PBEsol predicts that interstitial Ga (Ga_i) diffusion in rutile SnO2 in P4_2/mnm, #136 (path: the lowest for long-range travel along one line, charge +3) (remark: not checked against measurements) has a lowest eigenvalue of the saddle-point elastic dipole tensor relative to the orientation-averaged ground state (positive for lattice expansion) of 2.2 eV, a middle eigenvalue of ΔP = P_saddle − ⟨P_ground state⟩, with ⟨ ⟩ the average over orientations (positive for lattice expansion) of 2.2 eV and a maximum eigenvalue of the elastic dipole difference P_saddle − ⟨Pgs⟩, with ⟨ ⟩ the average over orientations (positive = expansive) of 3.9 eV.
r2SCAN gives the C–vacancy pair moving on the O sublattice in ferroelectric orthorhombic HfO2 (path: the lowest for long-range travel along one line, charge 0) (remark: a rival form or path lies close; not checked against measurements) a lowest eigenvalue of the saddle-point elastic dipole tensor relative to the orientation-averaged ground state (positive for lattice expansion) of -2.7 eV, a middle eigenvalue of ΔP = P_saddle − ⟨P_ground state⟩, with ⟨ ⟩ the average over orientations (positive for lattice expansion) of 9.1 eV and a maximum eigenvalue of the elastic dipole difference P_saddle − ⟨Pgs⟩, with ⟨ ⟩ the average over orientations (positive = expansive) of 14.3 eV.
r2SCAN gives the Zn–vacancy pair moving on the Al sublattice in AlN (path: the lowest for long-range travel within one plane, charge -4) (remark: the pair may not be bound; a rival form or path lies close; not checked against measurements) a lowest eigenvalue of the saddle-point elastic dipole tensor relative to the orientation-averaged ground state (positive for lattice expansion) of -12.2 eV, a middle eigenvalue of ΔP = P_saddle − ⟨P_ground state⟩, with ⟨ ⟩ the average over orientations (positive for lattice expansion) of -0.3 eV and a maximum eigenvalue of the elastic dipole difference P_saddle − ⟨Pgs⟩, with ⟨ ⟩ the average over orientations (positive = expansive) of 4.7 eV.
r2SCAN predicts that Mg migration by the interstitial mechanism in zinc-blende GaAs in F-43m (path: the lowest for long-range travel, charge +2) (remark: a rival form or path lies close; this method missed its lab check) has a lowest eigenvalue of the saddle-point elastic dipole tensor relative to the orientation-averaged ground state (positive for lattice expansion) of -1.6 eV, a middle eigenvalue of ΔP = P_saddle − ⟨P_ground state⟩, with ⟨ ⟩ the average over orientations (positive for lattice expansion) of 3.2 eV and a maximum eigenvalue of the elastic dipole difference P_saddle − ⟨Pgs⟩, with ⟨ ⟩ the average over orientations (positive = expansive) of 3.2 eV.
RPBE gives interstitial F (F_i) diffusion in Al (path: the lowest for long-range travel) (remark: the same calculation in PBEsol missed its lab check) a lowest eigenvalue of the saddle-point elastic dipole tensor relative to the orientation-averaged ground state (positive for lattice expansion) of 1.1 eV, a middle eigenvalue of ΔP = P_saddle − ⟨P_ground state⟩, with ⟨ ⟩ the average over orientations (positive for lattice expansion) of 2.3 eV and a maximum eigenvalue of the elastic dipole difference P_saddle − ⟨Pgs⟩, with ⟨ ⟩ the average over orientations (positive = expansive) of 2.4 eV.
PBEsol predicts that In migration by the vacancy mechanism in diamond cubic Si in Fd-3m (path: the lowest for long-range travel, on Si's site, paired with a vacancy of Si, charge 0) (remark: the same calculation in r2SCAN missed its lab check) has a lowest eigenvalue of the saddle-point elastic dipole tensor relative to the orientation-averaged ground state (positive for lattice expansion) of -8.0 eV, a middle eigenvalue of ΔP = P_saddle − ⟨P_ground state⟩, with ⟨ ⟩ the average over orientations (positive for lattice expansion) of -0.9 eV and a maximum eigenvalue of the elastic dipole difference P_saddle − ⟨Pgs⟩, with ⟨ ⟩ the average over orientations (positive = expansive) of 7.1 eV.
PBEsol gives interstitial Cu (Cu_i) diffusion in rhombohedral perovskite LaAlO3 (path: the lowest for long-range travel, charge +2) (remark: rough, as the host's stress is far from linear; the supercell may bias an open shell's anisotropy; depends on the cell's size; not checked against measurements) a lowest eigenvalue of the saddle-point elastic dipole tensor relative to the orientation-averaged ground state (positive for lattice expansion) of -9.8 eV, a middle eigenvalue of ΔP = P_saddle − ⟨P_ground state⟩, with ⟨ ⟩ the average over orientations (positive for lattice expansion) of -6.3 eV and a maximum eigenvalue of the elastic dipole difference P_saddle − ⟨Pgs⟩, with ⟨ ⟩ the average over orientations (positive = expansive) of 29.8 eV.
r2SCAN gives F migration by the interstitial mechanism in Ta in Im-3m (path: the lowest for long-range travel) (remark: the same calculation in PBEsol missed its lab check) a lowest eigenvalue of the saddle-point elastic dipole tensor relative to the orientation-averaged ground state (positive for lattice expansion) of 0.8 eV, a middle eigenvalue of ΔP = P_saddle − ⟨P_ground state⟩, with ⟨ ⟩ the average over orientations (positive for lattice expansion) of 3.1 eV and a maximum eigenvalue of the elastic dipole difference P_saddle − ⟨Pgs⟩, with ⟨ ⟩ the average over orientations (positive = expansive) of 3.1 eV.